Computed values

According to LDA on r2SCAN+rVV10 geometries, an unsupported (010) nanosheet comprising 4 cationic layers of orthorhombic Pbcn-ZrO2 (indexed on a 5.0 × 5.6 × 5.2 Å cell, bare) (remark: not checked against measurements) has an energy of the crystal that it was cut from relative to the bulk monoclinic (P21/c) phase of 198.1 meV per cation.
According to r2SCAN+rVV10, a freestanding (101)-oriented HfO2 thin film 8 cation layers thick, cut from the ferroelectric orthorhombic Pca2_1 phase (polar axis c, with 3 H2O taken up on each face per 36 Å² cell) (remark: not checked against measurements) has an energy of the crystal that it was cut from relative to the bulk monoclinic (P21/c) phase of 44.8 meV per cation.
At the LDA on r2SCAN+rVV10 geometries level, an unsupported (001) nanosheet comprising 6 cationic layers of t-Hf0.5Zr0.5O2 (P42/nmc) (indexed on a 3.6 × 3.6 × 5.2 Å cell, Hf and Zr in alternate planes, with 1 HCl taken up on each face per 26 Å² cell) (remark: not checked against measurements) shows an energy of the crystal that it was cut from relative to the bulk monoclinic (P21/c) phase of 84.5 meV per cation.